ordered Cd0.5Hg0.5S0.25Te0.75 (space group P3m1, trigonal) / MACE-MPA-0+D3(BJ) (machine-learned potential) / G_Hill: 11.52 GPa / isotropic Young's modulus in the Voigt–Reuss–Hill (VRH) scheme: 31.60 GPa / elastic stiffness coefficient c11: 59.84 GPa / elastic stiffness coefficient c12: 37.35 GPa / elastic stiffness coefficient c13: 27.35 GPa / elastic stiffness coefficient c33: 65.91 GPa
ordered Zr2Al0.5In0.5 (space group Cm, monoclinic) / PET-OMat-S (machine-learned potential) / G_Hill: 49.92 GPa / isotropic Young's modulus in the Voigt–Reuss–Hill (VRH) scheme: 128.1 GPa / maximum phonon frequency at Γ (simulation cell): 285.7 1/cm / ΔE relative to the P-6m2 configuration: -6.635 meV atom⁻¹ / νH: 0.283 / longitudinal wave velocity of the polycrystalline aggregate: 5.040 km s⁻¹
half-Heusler HfNiSn / WC / G_Hill: 83.74 GPa / isotropic Young's modulus in the Voigt–Reuss–Hill (VRH) scheme: 209.6 GPa / elastic stiffness coefficient c11: 263.1 GPa / elastic stiffness coefficient c12: 79.13 GPa / elastic stiffness coefficient c44: 78.65 GPa [expt.: shear modulus = 65.9 GPa (half-Heusler, isotropic polycrystal, printed as c44, RUS), Young's modulus = 161.1 GPa (half-Heusler, polycrystal, RUS)]
SiGe9 (space group I-4m2) / MACE-MPA-0 (machine-learned potential) / G_Hill: 43.28 GPa / isotropic Young's modulus in the Voigt–Reuss–Hill (VRH) scheme: 108.9 GPa / elastic stiffness coefficient c11: 140.8 GPa / elastic stiffness coefficient c12: 29.57 GPa / elastic stiffness coefficient c13: 54.87 GPa / elastic stiffness coefficient c33: 116.0 GPa
Lu3CP (space group Cmcm, orthorhombic) / PET-OMAD-S (machine-learned potential) / G_Hill: 56.07 GPa / isotropic Young's modulus in the Voigt–Reuss–Hill (VRH) scheme: 139.7 GPa / νH: 0.245 / longitudinal wave velocity of the polycrystalline aggregate: 4.031 km s⁻¹ / transverse sound velocity vt of the polycrystalline aggregate: 2.342 km s⁻¹ / θD from the mean sound velocity: 292.8 K
CsVN2 (space group Fd-3m, cubic) / DFT-PBEsol / G_Hill: 44.97 GPa / isotropic Young's modulus in the Voigt–Reuss–Hill (VRH) scheme: 119.1 GPa / elastic stiffness coefficient c11: 153.3 GPa / elastic stiffness coefficient c12: 92.90 GPa / elastic stiffness coefficient c44: 58.73 GPa
Ti4C2AsSe (space group P-6m2) / PET-MAD-S 1.6 (machine-learned potential) / G_Hill: 121.5 GPa / isotropic Young's modulus in the Voigt–Reuss–Hill (VRH) scheme: 286.0 GPa / elastic stiffness coefficient c11: 279.3 GPa / elastic stiffness coefficient c12: 72.63 GPa / elastic stiffness coefficient c13: 76.64 GPa / elastic stiffness coefficient c33: 321.5 GPa
Y4H11F (space group Cm, monoclinic) / DFT-PBEsol / G_Hill: 56.09 GPa / isotropic Young's modulus in the Voigt–Reuss–Hill (VRH) scheme: 139.3 GPa / νH: 0.241 / longitudinal wave velocity of the polycrystalline aggregate: 6.253 km s⁻¹ / transverse sound velocity vt of the polycrystalline aggregate: 3.650 km s⁻¹ / θD from the mean sound velocity: 568.9 K
HfV3 (space group P4/nmm, tetragonal) / SevenNet-l3i5 (machine-learned potential) / G_Hill: 25.74 GPa / isotropic Young's modulus in the Voigt–Reuss–Hill (VRH) scheme: 72.91 GPa / elastic stiffness coefficient c11: 210.2 GPa / elastic stiffness coefficient c12: 120.8 GPa / elastic stiffness coefficient c13: 118.2 GPa / elastic stiffness coefficient c33: 181.4 GPa
Rh2CuGe (space group Fm-3m, cubic) / SevenNet-0 (machine-learned potential) / G_Hill: 22.64 GPa / isotropic Young's modulus in the Voigt–Reuss–Hill (VRH) scheme: 65.45 GPa / elastic stiffness coefficient c11: 214.7 GPa / elastic stiffness coefficient c12: 192.2 GPa / elastic stiffness coefficient c44: 35.99 GPa / νH: 0.445
SrAg6Si2 (space group P4/mmm, tetragonal), constrained to the CaAg6Si2 lattice / DFT (r2SCAN) (remark: doubtful) / G_Hill: 40.72 GPa / isotropic Young's modulus in the Voigt–Reuss–Hill (VRH) scheme: 107.8 GPa / elastic stiffness coefficient c12: 65.82 GPa / elastic stiffness coefficient c33: 143.8 GPa / νH: 0.324 / longitudinal wave velocity of the polycrystalline aggregate: 4.429 km s⁻¹
AgRu7 (space group Fm-3m, cubic) / MACE-MPA-0 (machine-learned potential) / G_Hill: 147.8 GPa / isotropic Young's modulus in the Voigt–Reuss–Hill (VRH) scheme: 376.6 GPa / elastic stiffness coefficient c11: 411.6 GPa / elastic stiffness coefficient c12: 211.1 GPa / elastic stiffness coefficient c44: 191.7 GPa / νH: 0.274
MoNbCN (space group P4/mmm, tetragonal) / PET-OMat-S (machine-learned potential) / G_Hill: 124.3 GPa / isotropic Young's modulus in the Voigt–Reuss–Hill (VRH) scheme: 327.3 GPa / elastic stiffness coefficient c11: 429.1 GPa / elastic stiffness coefficient c12: 287.3 GPa / elastic stiffness coefficient c13: 160.4 GPa / elastic stiffness coefficient c33: 600.8 GPa
V6C3N (space group R3) / PET-MAD-S 1.6 (machine-learned potential) / G_Hill: 127.5 GPa / isotropic Young's modulus in the Voigt–Reuss–Hill (VRH) scheme: 326.6 GPa / elastic stiffness coefficient c11: 403.0 GPa / elastic stiffness coefficient c12: 167.6 GPa / elastic stiffness coefficient c13: 173.6 GPa / elastic stiffness coefficient c33: 404.2 GPa
CsKNa2Te2 (space group I-4m2) / MACE-MPA-0 (machine-learned potential) / G_Hill: 7.42 GPa / isotropic Young's modulus in the Voigt–Reuss–Hill (VRH) scheme: 19.34 GPa / maximum phonon frequency at Γ (simulation cell): 178.2 1/cm / ΔE relative to the P4mm configuration: -2.163 meV atom⁻¹ / νH: 0.302 / longitudinal wave velocity of the polycrystalline aggregate: 2.764 km s⁻¹
KLiZnTe2 (space group I-4m2) / DFT-PBEsol / G_Hill: 11.19 GPa / isotropic Young's modulus in the Voigt–Reuss–Hill (VRH) scheme: 28.99 GPa / elastic stiffness coefficient c11: 56.65 GPa / elastic stiffness coefficient c12: 6.69 GPa / elastic stiffness coefficient c13: 11.79 GPa
Hg3STe2 (space group Imm2, orthorhombic) / WC / G_Hill: 14.98 GPa / isotropic Young's modulus in the Voigt–Reuss–Hill (VRH) scheme: 41.03 GPa / transverse sound velocity vt of the polycrystalline aggregate: 1.386 km s⁻¹ / θD from the mean sound velocity: 147.2 K
ordered ScRh2Ga0.5Al0.5 (space group P4/mmm, tetragonal) / MACE-MPA-0 (machine-learned potential) / G_Hill: 77.96 GPa / isotropic Young's modulus in the Voigt–Reuss–Hill (VRH) scheme: 203.4 GPa / elastic stiffness coefficient c11: 284.5 GPa / elastic stiffness coefficient c12: 104.0 GPa / elastic stiffness coefficient c13: 131.6 GPa / elastic stiffness coefficient c33: 255.6 GPa
Sc3Fe2Ru6Ni (space group R-3m, rhombohedral) / PET-OMat-S (machine-learned potential) / G_Hill: 41.44 GPa / isotropic Young's modulus in the Voigt–Reuss–Hill (VRH) scheme: 115.2 GPa / elastic stiffness coefficient c11: 238.8 GPa / elastic stiffness coefficient c12: 167.7 GPa / elastic stiffness coefficient c13: 122.8 GPa / elastic stiffness coefficient c33: 261.0 GPa
Mg2ScAg (space group I4/mmm, tetragonal) / PET-OMat-S (machine-learned potential) / G_Hill: 21.89 GPa / isotropic Young's modulus in the Voigt–Reuss–Hill (VRH) scheme: 57.60 GPa / elastic stiffness coefficient c11: 100.7 GPa / elastic stiffness coefficient c12: 18.77 GPa / elastic stiffness coefficient c13: 43.61 GPa / elastic stiffness coefficient c33: 59.37 GPa
YBiS (space group P4/nmm, tetragonal) / PET-OMAD-S (machine-learned potential) / G_Hill: 34.46 GPa / isotropic Young's modulus in the Voigt–Reuss–Hill (VRH) scheme: 88.88 GPa / maximum phonon frequency at Γ (simulation cell): 278.0 1/cm / νH: 0.289 / longitudinal wave velocity of the polycrystalline aggregate: 3.968 km s⁻¹ / transverse sound velocity vt of the polycrystalline aggregate: 2.160 km s⁻¹
Mg2BO3F (space group R-3c, rhombohedral) / PET-OMat-S (machine-learned potential) / G_Hill: 20.19 GPa / isotropic Young's modulus in the Voigt–Reuss–Hill (VRH) scheme: 55.53 GPa / elastic stiffness coefficient c11: 153.4 GPa / elastic stiffness coefficient c12: 62.72 GPa / elastic stiffness coefficient c13: 48.73 GPa / elastic stiffness coefficient c33: 80.35 GPa
BaSrAg2PSb (space group Imm2) / SevenNet-0 (machine-learned potential) / G_Hill: 17.20 GPa / isotropic Young's modulus in the Voigt–Reuss–Hill (VRH) scheme: 45.98 GPa / νH: 0.337 / longitudinal wave velocity of the polycrystalline aggregate: 3.473 km s⁻¹ / transverse sound velocity vt of the polycrystalline aggregate: 1.724 km s⁻¹ / θD from the mean sound velocity: 188.8 K
NiIr2Cu5 (space group Pmmm, orthorhombic) / PET-OMat-S (machine-learned potential) / G_Hill: 62.70 GPa / isotropic Young's modulus in the Voigt–Reuss–Hill (VRH) scheme: 169.5 GPa / νH: 0.352 / longitudinal wave velocity of the polycrystalline aggregate: 4.666 km s⁻¹ / transverse sound velocity vt of the polycrystalline aggregate: 2.231 km s⁻¹ / θD from the mean sound velocity: 321.5 K